| Compound | Case | Method | Remark | Result |
|---|---|---|---|---|
| amorphous In-Ga-Zn-O (In:Ga:Zn = 1:4:1) | Ga atom (bonded to 4 O; 3.93 Å from the defect) at an O vacancy (charge 0; the missing O was bonded to 3 Ga; nearest metals Ga at 1.4 Å, Ga at 1.7 Å, Ga at 2.4 Å, Ga at 3.5 Å and In at 3.6 Å) | r2SCAN | not checked against measurements; a learned potential made the glass; with the core hole its sign may differ | Ga 1s BE shift (initial state only) vs. mean Ga BE of the defect-free film 0.27 eV; defect-induced initial-state shift in the Ga 1s binding energy of the same atom 0.17 eV |
| amorphous In-Ga-Zn-O (In:Ga:Zn = 10:1:1) | Ga atom (neighbours O at 1.92, 1.95, 1.99 and 2.00 Å; H at 1.63 Å; nearest metal In at 3.23 Å; 1.63 Å from the defect) at interstitial H (charge -1; as H on metal; nearest metals Ga at 1.6 Å, In at 2.9 Å, In at 3.1 Å, Zn at 3.2 Å and In at 3.3 Å) | r2SCAN | not checked against measurements; a learned potential made the glass; the structure isn't a minimum in HSE06; usually not the lowest form at this charge; without the cell's charged background, about 0.2 eV higher per unit of positive charge; with the core hole its sign may differ | Ga 1s BE shift (initial state only) vs. mean Ga BE of the defect-free film -0.02 eV; defect-induced initial-state shift in the Ga 1s binding energy of the same atom -0.41 eV |
| amorphous InGaO_x (In/Ga = 1/2) | Ga atom (bonded to 4 O and 1 H; to 4 O without the defect; 1.89 Å from the defect) at interstitial H (charge -1; as H on metal; nearest metals Ga at 1.5 Å, Ga at 1.9 Å, Ga at 2.8 Å, In at 3.0 Å and Ga at 3.1 Å) | r2SCAN | not checked against measurements; a learned potential made the glass; usually not the lowest form at this charge; without the cell's charged background, about 0.2 eV higher per unit of positive charge; with the core hole its sign may differ | Ga 1s BE shift (initial state only) vs. mean Ga BE of the defect-free film -0.11 eV; defect-induced initial-state shift in the Ga 1s binding energy of the same atom 0.29 eV |
| InGaZnO4 (amorphous) | Ga atom (bonded to 5 O; 3.29 Å from the defect) at an O vacancy with one H 2.1 Å away (charge -1; as H on metal; the missing O was bonded to 1 Ga and 2 Zn; the metals nearest to the vacant site are Zn at 1.4 Å, Ga at 1.6 Å, Zn at 2.8 Å, Zn at 3.4 Å and Zn at 3.6 Å) | r2SCAN | not checked against measurements; a learned potential made the glass; metals trap two of the electrons, and in HSE06 such forms are almost never as stable as charge +1; without the cell's charged background, about 0.2 eV higher per unit of positive charge; with the core hole its sign may differ | Ga 1s BE shift (initial state only) vs. mean Ga BE of the defect-free film -0.50 eV; defect-induced initial-state shift in the Ga 1s binding energy of the same atom 0.18 eV |
| amorphous In-Ga-Zn-O (In:Ga:Zn = 2:1:3) | Ga atom (neighbours O at 1.84, 1.87 and 1.88 Å; H at 1.55 Å; nearest metal Zn at 3.04 Å; 1.55 Å from the defect) at interstitial H (charge -1; as H on metal; nearest metals Ga at 1.6 Å, Zn at 1.9 Å, Zn at 3.1 Å, In at 3.2 Å and In at 3.3 Å) | r2SCAN | not checked against measurements; a learned potential made the glass; usually not the lowest form at this charge; includes a lasting rearrangement of the glass; without the cell's charged background, about 0.2 eV higher per unit of positive charge; with the core hole its sign may differ | Ga 1s BE shift (initial state only) vs. mean Ga BE of the defect-free film 0.00 eV; defect-induced initial-state shift in the Ga 1s binding energy of the same atom 0.16 eV |
| amorphous In-Ga-Zn-O (In:Ga:Zn = 1:2:1) | Ga atom (with a share of the trapped electrons; neighbours O at 1.91, 1.92 and 1.93 Å; nearest metal Ga at 2.57 Å; 1.44 Å from the defect) at an O vacancy (charge 0; the missing O was bonded to 1 In and 2 Ga; nearest metals Ga at 1.4 Å, Ga at 1.5 Å, In at 3.3 Å, In at 3.4 Å and Ga at 3.5 Å) | r2SCAN | not checked against measurements; a learned potential made the glass; includes a lasting rearrangement of the glass; with the core hole its sign may differ | Ga 1s BE shift (initial state only) vs. mean Ga BE of the defect-free film 0.18 eV; defect-induced initial-state shift in the Ga 1s binding energy of the same atom 0.25 eV |
| amorphous GaZnO_x (Ga/Zn = 1/5) | Ga atom (bonded to 5 O; to 4 O without the defect; 3.79 Å from the defect) at an O vacancy holding one H (charge +1; as H on metal; the missing O was bonded to 1 Ga and 3 Zn; nearest metals Ga at 1.8 Å, Zn at 2.0 Å, Zn at 2.5 Å, Zn at 2.7 Å and Ga at 3.2 Å) | r2SCAN | not checked against measurements; a learned potential made the glass; without the cell's charged background, about 0.2 eV higher per unit of positive charge; with the core hole its sign may differ | Ga 1s BE shift (initial state only) vs. mean Ga BE of the defect-free film 0.25 eV; defect-induced initial-state shift in the Ga 1s binding energy of the same atom 0.15 eV |
| amorphous InGaO_x (In/Ga = 1/5) | Ga atom (bonded to 4 O; 3.80 Å from the defect) at an O vacancy (charge +2; the missing O was bonded to 1 In and 2 Ga; nearest metals Ga at 2.1 Å, Ga at 2.3 Å, In at 2.4 Å, Ga at 3.1 Å and Ga at 3.2 Å) | r2SCAN | not checked against measurements; a learned potential made the glass; includes a lasting rearrangement of the glass; without the cell's charged background, about 0.2 eV higher per unit of positive charge; with the core hole its sign may differ | Ga 1s BE shift (initial state only) vs. mean Ga BE of the defect-free film 0.38 eV; defect-induced initial-state shift in the Ga 1s binding energy of the same atom 0.60 eV |
| amorphous GaZnO_x (Ga/Zn = 2/1) | Ga atom (bonded to 5 O; 2.54 Å from the defect) at interstitial H (charge -1; as a hydroxyl; nearest metals Zn at 2.2 Å, Zn at 2.5 Å, Ga at 2.5 Å, Ga at 2.7 Å and Ga at 2.7 Å) | r2SCAN | not checked against measurements; a learned potential made the glass; the structure isn't a minimum in HSE06; metals trap two of the electrons; includes a lasting rearrangement of the glass; without the cell's charged background, about 0.2 eV higher per unit of positive charge; with the core hole its sign may differ | Ga 1s BE shift (initial state only) vs. mean Ga BE of the defect-free film -0.05 eV; defect-induced initial-state shift in the Ga 1s binding energy of the same atom -0.22 eV |
| amorphous GaZnO_x (Ga/Zn = 1/2) | Ga atom (bonded to 4 O; 2.94 Å from the defect) at interstitial H (charge +1; as a hydroxyl; nearest metals Zn at 2.3 Å, Zn at 2.5 Å, Ga at 2.6 Å, Zn at 2.8 Å and Ga at 2.9 Å) | r2SCAN | not checked against measurements; a learned potential made the glass; includes a lasting rearrangement of the glass; without the cell's charged background, about 0.2 eV higher per unit of positive charge; with the core hole its sign may differ | Ga 1s BE shift (initial state only) vs. mean Ga BE of the defect-free film 0.28 eV; defect-induced initial-state shift in the Ga 1s binding energy of the same atom 0.04 eV |
| amorphous In-Ga oxide (In:Ga = 1:1) | Ga atom (bonded to 4 O; to 5 O without the defect; 2.04 Å from the defect) at an O vacancy (charge 0; the missing O was bonded to 2 In and 2 Ga; nearest metals In at 2.0 Å, Ga at 2.0 Å, Ga at 2.4 Å, In at 2.9 Å and In at 3.4 Å) | r2SCAN | not checked against measurements; a learned potential made the glass; with the core hole its sign may differ | Ga 1s BE shift (initial state only) vs. mean Ga BE of the defect-free film 0.65 eV; defect-induced initial-state shift in the Ga 1s binding energy of the same atom 0.56 eV |
| amorphous In-Ga-Zn-O (In:Ga:Zn = 4:1:1) | Ga atom (bonded to 4 O; 3.90 Å from the defect) at an O vacancy (charge +2; the missing O was bonded to 3 In and 2 Zn; nearest metals In at 2.3 Å, Zn at 2.5 Å, In at 2.5 Å, Zn at 2.5 Å and In at 2.6 Å) | r2SCAN | not checked against measurements; a learned potential made the glass; includes a lasting rearrangement of the glass; without the cell's charged background, about 0.2 eV higher per unit of positive charge; with the core hole its sign may differ | Ga 1s BE shift (initial state only) vs. mean Ga BE of the defect-free film 0.00 eV; defect-induced initial-state shift in the Ga 1s binding energy of the same atom -0.04 eV |
| amorphous In-Ga-Zn-O (In:Ga:Zn = 3:2:1) | Ga atom (neighbours O at 1.82, 1.82, 1.85 and 1.87 Å; nearest metal Ga at 3.15 Å), defect-free, quenched sample 6 | r2SCAN | not checked against measurements; a learned potential made the glass | Ga 1s BE shift (initial state only) vs. mean Ga BE of the defect-free film -0.24 eV |
| amorphous GaZnO_x (Ga/Zn = 5/1) | Ga atom (bonded to 4 O; 3.88 Å from the defect) at an O vacancy holding one H (charge +1; as H on metal; the missing O was bonded to 2 Ga and 1 Zn; nearest metals Ga at 1.6 Å, Zn at 2.3 Å, Ga at 2.8 Å, Ga at 2.8 Å and Ga at 3.2 Å) | r2SCAN | not checked against measurements; a learned potential made the glass; without the cell's charged background, about 0.2 eV higher per unit of positive charge; with the core hole its sign may differ | Ga 1s BE shift (initial state only) vs. mean Ga BE of the defect-free film 0.24 eV; defect-induced initial-state shift in the Ga 1s binding energy of the same atom 0.14 eV |
| amorphous In-Ga oxide (In:Ga = 2:1) | Ga atom (neighbours O at 1.86, 1.91, 1.91 and 2.00 Å; H at 1.77 Å; nearest metal In at 3.01 Å; 1.77 Å from the defect) at an O vacancy holding two H (charge 0; as two H on metals; the missing O was bonded to 1 In and 2 Ga; nearest metals Ga at 2.0 Å, Ga at 2.1 Å, In at 2.4 Å, In at 2.9 Å and Ga at 3.6 Å) | r2SCAN | not checked against measurements; a learned potential made the glass; with the core hole its sign may differ | Ga 1s BE shift (initial state only) vs. mean Ga BE of the defect-free film 0.22 eV; defect-induced initial-state shift in the Ga 1s binding energy of the same atom 0.23 eV |
| amorphous Ga2O3 | Ga atom (bonded to 4 O; 3.27 Å from the defect) at an O vacancy holding one H (charge +1; as H on metal; the missing O was bonded to 3 Ga; nearest metals Ga at 1.8 Å, Ga at 2.1 Å, Ga at 2.4 Å, Ga at 3.2 Å and Ga at 3.5 Å) | r2SCAN | not checked against measurements; a learned potential made the glass; without the cell's charged background, about 0.2 eV higher per unit of positive charge; with the core hole its sign may differ | Ga 1s BE shift (initial state only) vs. mean Ga BE of the defect-free film 0.22 eV; defect-induced initial-state shift in the Ga 1s binding energy of the same atom -0.01 eV |
| amorphous In-Ga-Zn-O (In:Ga:Zn = 5:1:3) | Ga atom (bonded to 4 O; 2.84 Å from the defect) at interstitial H (charge +1; as a hydroxyl; nearest metals Ga at 2.3 Å, In at 2.5 Å, Ga at 2.8 Å, In at 2.9 Å and Zn at 3.0 Å) | r2SCAN | not checked against measurements; a learned potential made the glass; includes a lasting rearrangement of the glass; without the cell's charged background, about 0.2 eV higher per unit of positive charge; with the core hole its sign may differ | Ga 1s BE shift (initial state only) vs. mean Ga BE of the defect-free film -0.36 eV; defect-induced initial-state shift in the Ga 1s binding energy of the same atom -0.36 eV |
| amorphous In-Ga-Zn-O (In:Ga:Zn = 3:1:1) | Ga atom (bonded to 5 O; 3.23 Å from the defect) at an O vacancy with one H 4.0 Å away (charge -1; as H on metal; the missing O was bonded to 2 In and 2 Zn; the metals nearest to the vacant site are Ga at 1.6 Å, In at 1.6 Å, Zn at 2.1 Å, Ga at 3.2 Å and Zn at 3.4 Å) | r2SCAN | not checked against measurements; a learned potential made the glass; it may ionize in a larger cell; metals trap two of the electrons, and in HSE06 such forms are almost never as stable as charge +1; without the cell's charged background, about 0.2 eV higher per unit of positive charge; with the core hole its sign may differ | Ga 1s BE shift (initial state only) vs. mean Ga BE of the defect-free film 0.26 eV; defect-induced initial-state shift in the Ga 1s binding energy of the same atom 0.02 eV |
| amorphous In-Ga-Zn oxide (In:Ga:Zn = 2:3:1) | Ga atom (bonded to 5 O; 3.90 Å from the defect) at an O vacancy with one H 2.1 Å away (charge -1; as H on metal; the missing O was bonded to 1 In and 2 Ga; the metals nearest to the vacant site are Ga at 1.6 Å, Ga at 1.6 Å, In at 2.3 Å, Ga at 3.5 Å and Ga at 3.8 Å) | r2SCAN | not checked against measurements; a learned potential made the glass; metals trap two of the electrons, and in HSE06 such forms are almost never as stable as charge +1; without the cell's charged background, about 0.2 eV higher per unit of positive charge; with the core hole its sign may differ | Ga 1s BE shift (initial state only) vs. mean Ga BE of the defect-free film -0.26 eV; defect-induced initial-state shift in the Ga 1s binding energy of the same atom 0.14 eV |
| amorphous In-Ga-Zn-O (In:Ga:Zn = 2:1:1) | Ga atom (bonded to 5 O; 3.51 Å from the defect) at interstitial H (charge -1; as H on metal; nearest metals In at 1.8 Å, In at 1.9 Å, Zn at 2.7 Å, Zn at 3.0 Å and In at 3.2 Å) | r2SCAN | not checked against measurements; a learned potential made the glass; usually not the lowest form at this charge; without the cell's charged background, about 0.2 eV higher per unit of positive charge; with the core hole its sign may differ | Ga 1s BE shift (initial state only) vs. mean Ga BE of the defect-free film -0.36 eV; defect-induced initial-state shift in the Ga 1s binding energy of the same atom -0.06 eV |
| amorphous GaZnO_x (Ga/Zn = 1/1) | Ga atom (bonded to 6 O; 3.93 Å from the defect) at an O vacancy with one H 2.5 Å away (charge -1; as H on metal; the missing O was bonded to 1 Ga and 2 Zn; the metals nearest to the vacant site are Ga at 1.6 Å, Zn at 1.7 Å, Zn at 2.2 Å, Ga at 2.9 Å and Ga at 3.3 Å) | r2SCAN | not checked against measurements; a learned potential made the glass; metals trap two of the electrons; without the cell's charged background, about 0.2 eV higher per unit of positive charge; with the core hole its sign may differ | Ga 1s BE shift (initial state only) vs. mean Ga BE of the defect-free film -0.06 eV; defect-induced initial-state shift in the Ga 1s binding energy of the same atom -0.10 eV |
| amorphous In-Ga-Zn-O (In:Ga:Zn = 2:1:2) | Ga atom (bonded to 5 O; 3.57 Å from the defect) at an O vacancy holding one H (charge +1; as H on metal; the missing O was bonded to 2 In and 1 Ga; nearest metals In at 2.0 Å, Ga at 2.0 Å, In at 2.1 Å, Ga at 3.2 Å and Zn at 3.6 Å) | r2SCAN | not checked against measurements; a learned potential made the glass; includes a lasting rearrangement of the glass; without the cell's charged background, about 0.2 eV higher per unit of positive charge; with the core hole its sign may differ | Ga 1s BE shift (initial state only) vs. mean Ga BE of the defect-free film -0.02 eV; defect-induced initial-state shift in the Ga 1s binding energy of the same atom -0.14 eV |